Calculated properties

compound, space group, case, functional, remark, result
Mn3AgAs, P-4m2, -, PBEsol+DMFT, -, largest local d moment surviving at long times in the paramagnet 3.630 Bohr magnetons; largest unscreened (instantaneous) d-shell local moment 3.749 Bohr magnetons
NaCrTiS4, "Cm, monoclinic", external pressure of 2.5 GPa, PBEsol+DMFT, -, largest local d moment surviving at long times in the paramagnet 2.925 Bohr magnetons; largest unscreened (instantaneous) d-shell local moment 3.182 Bohr magnetons
CdFe2SiP, "I4mm, tetragonal", -, PBEsol+DMFT, -, largest local d moment surviving at long times in the paramagnet 0.265 Bohr magnetons; largest unscreened (instantaneous) d-shell local moment 1.675 Bohr magnetons; mass enhancement m*/m 1.353
CaPd2Ge2, I4/mmm, -, PBEsol+DMFT, -, largest local d moment surviving at long times in the paramagnet 0.018 Bohr magnetons; largest unscreened (instantaneous) d-shell local moment 0.712 Bohr magnetons; mass enhancement m*/m 1.012
LiVTe2, "P63/mmc, hexagonal", -, PBEsol+DMFT, -, largest local d moment surviving at long times in the paramagnet 0.445 Bohr magnetons; largest unscreened (instantaneous) d-shell local moment 2.095 Bohr magnetons
Hf4CoZn, P4/mmm, -, PBEsol+DMFT, -, largest local d moment surviving at long times in the paramagnet 0.408 Bohr magnetons; largest unscreened (instantaneous) d-shell local moment 1.470 Bohr magnetons; mass enhancement m*/m 1.318
Ti6Ga2O, "Fm-3m, cubic", -, PBEsol+DMFT, -, largest local d moment surviving at long times in the paramagnet 0.115 Bohr magnetons; largest unscreened (instantaneous) d-shell local moment 1.641 Bohr magnetons
MnFeZn4, "P4/mmm, tetragonal", -0.8% [100] uniaxial strain, PBEsol+DMFT, -, largest local d moment surviving at long times in the paramagnet 3.141 Bohr magnetons; largest unscreened (instantaneous) d-shell local moment 3.360 Bohr magnetons
HfTiZrPd, P4mm, -, PBEsol+DMFT, -, largest local d moment surviving at long times in the paramagnet 0.196 Bohr magnetons; largest unscreened (instantaneous) d-shell local moment 1.668 Bohr magnetons; mass enhancement m*/m 1.100
LaNi2PC, Cmcm, -, PBEsol+DMFT, -, largest local d moment surviving at long times in the paramagnet 0.081 Bohr magnetons; largest unscreened (instantaneous) d-shell local moment 1.065 Bohr magnetons; mass enhancement m*/m 1.218
MnAu4, "I4/m, tetragonal", lattice parameters set to TiAu4 values, PBEsol+DMFT, -, largest local d moment surviving at long times in the paramagnet 3.932 Bohr magnetons; largest unscreened (instantaneous) d-shell local moment 4.014 Bohr magnetons
CrCu8, "I4/mmm, tetragonal", -, PBEsol+DMFT, -, largest local d moment surviving at long times in the paramagnet 4.084 Bohr magnetons; largest unscreened (instantaneous) d-shell local moment 4.202 Bohr magnetons
TiFe2Co2Au, "Imm2, orthorhombic", +2% equibiaxial strain in (001), PBEsol+DMFT, -, largest local d moment surviving at long times in the paramagnet 1.957 Bohr magnetons; largest unscreened (instantaneous) d-shell local moment 2.425 Bohr magnetons
L12 FePt3, -, +3% [110] uniaxial strain, PBEsol+DMFT, not the ground state, largest local d moment surviving at long times in the paramagnet 2.925 Bohr magnetons; largest unscreened (instantaneous) d-shell local moment 3.059 Bohr magnetons
KRhTe2, R-3m, -, PBEsol+DMFT, -, largest local d moment surviving at long times in the paramagnet 0.000 Bohr magnetons; largest unscreened (instantaneous) d-shell local moment 1.134 Bohr magnetons
CoAsS4, "C2/m, monoclinic", -, PBEsol+DMFT, -, largest local d moment surviving at long times in the paramagnet 0.000 Bohr magnetons; largest unscreened (instantaneous) d-shell local moment 1.315 Bohr magnetons
Ru2Ga3, I4/mmm, -, PBEsol+DMFT, -, largest local d moment surviving at long times in the paramagnet 0.045 Bohr magnetons; largest unscreened (instantaneous) d-shell local moment 1.438 Bohr magnetons; mass enhancement m*/m 1.098
Ta2NbVS8, "Pmm2, orthorhombic", -, PBEsol+DMFT, -, largest local d moment surviving at long times in the paramagnet 0.908 Bohr magnetons; largest unscreened (instantaneous) d-shell local moment 1.950 Bohr magnetons; mass enhancement m*/m 1.471
Y3RuAu2, "P4/mmm, tetragonal", -, PBEsol+DMFT, -, largest local d moment surviving at long times in the paramagnet 0.070 Bohr magnetons; largest unscreened (instantaneous) d-shell local moment 1.448 Bohr magnetons; mass enhancement m*/m 1.026
CoAs2O6, "P-31m, trigonal", -, PBEsol+DMFT, not the ground state, largest local d moment surviving at long times in the paramagnet 2.887 Bohr magnetons; largest unscreened (instantaneous) d-shell local moment 2.910 Bohr magnetons
YRhIn2, Cmcm, -, PBEsol+DMFT, -, largest local d moment surviving at long times in the paramagnet 0.000 Bohr magnetons; largest unscreened (instantaneous) d-shell local moment 1.147 Bohr magnetons; mass enhancement m*/m 1.024
V2Zn5Fe, "C222, orthorhombic", -, PBEsol+DMFT, -, largest local d moment surviving at long times in the paramagnet 1.221 Bohr magnetons; largest unscreened (instantaneous) d-shell local moment 2.367 Bohr magnetons; mass enhancement m*/m 2.399
VTl2F4, "I4/mmm, tetragonal", +0.8% equibiaxial strain in (001), PBEsol+DMFT, -, largest local d moment surviving at long times in the paramagnet 2.957 Bohr magnetons; largest unscreened (instantaneous) d-shell local moment 2.998 Bohr magnetons
MnIrCoGe, "F-43m, cubic", external pressure of 3 GPa, PBEsol+DMFT, -, largest local d moment surviving at long times in the paramagnet 3.571 Bohr magnetons; largest unscreened (instantaneous) d-shell local moment 3.726 Bohr magnetons
Ca2Co4B4ON, "Cmmm, orthorhombic", "uniaxially strained by +2.4% along [100], zero transverse strain", PBEsol+DMFT, -, largest local d moment surviving at long times in the paramagnet 0.188 Bohr magnetons; largest unscreened (instantaneous) d-shell local moment 1.411 Bohr magnetons; mass enhancement m*/m 1.464
SrCu2O3, "Cmmm, orthorhombic", external pressure of 10 GPa, PBEsol+DMFT, -, largest local d moment surviving at long times in the paramagnet 0.774 Bohr magnetons; largest unscreened (instantaneous) d-shell local moment 0.913 Bohr magnetons
YTiCu2, "P4/mmm, tetragonal", -, PBEsol+DMFT, -, largest local d moment surviving at long times in the paramagnet 0.472 Bohr magnetons; largest unscreened (instantaneous) d-shell local moment 1.721 Bohr magnetons; mass enhancement m*/m 1.235
Rb2PdCuF6, "Fm-3m, cubic", lattice parameters set to Rb2PdAgF6 values, PBEsol+DMFT, -, largest local d moment surviving at long times in the paramagnet 1.851 Bohr magnetons; largest unscreened (instantaneous) d-shell local moment 1.887 Bohr magnetons
titanium monotelluride, "I41md, tetragonal", lattice parameters set to HfTe values, PBEsol+DMFT, -, largest local d moment surviving at long times in the paramagnet 0.250 Bohr magnetons; largest unscreened (instantaneous) d-shell local moment 1.746 Bohr magnetons; mass enhancement m*/m 1.338
TiNi3, "Fmmm, orthorhombic", -, PBEsol+DMFT, -, largest local d moment surviving at long times in the paramagnet 0.094 Bohr magnetons; largest unscreened (instantaneous) d-shell local moment 1.615 Bohr magnetons; mass enhancement m*/m 1.427
MnRe3Ga4Si4, "I4mm, tetragonal", -, PBEsol+DMFT, -, largest local d moment surviving at long times in the paramagnet 0.078 Bohr magnetons; largest unscreened (instantaneous) d-shell local moment 1.761 Bohr magnetons; mass enhancement m*/m 1.093
Fe3GaAl2, "P4/mmm, tetragonal", -, PBEsol+DMFT, -, largest local d moment surviving at long times in the paramagnet 0.649 Bohr magnetons; largest unscreened (instantaneous) d-shell local moment 1.769 Bohr magnetons; mass enhancement m*/m 1.777